{"formula": "diamond cubic silicon", "sg": "Fd-3m", "case": "substitutional tantalum (TaSi), q = +1, with off-site relaxation of the tantalum atom", "xc": "r2SCAN", "Ta–Si distance for the 3 nearest Si atoms among the neighbors of Ta and of its initial site [Å]": 2.46, "longitudinal force constant between Ta and each of the 3 nearest Si atoms neighboring it or its starting site [eV/Å²]": 11.0, "d(Ta–Si) for the 4th closest Si atom among the neighbours of Ta and of its initial site [Å]": 2.74, "Ta–Si bond-stretching force constant (4th closest Si atom among the neighbours of Ta and of its original site) [eV/Å²]": 3.5}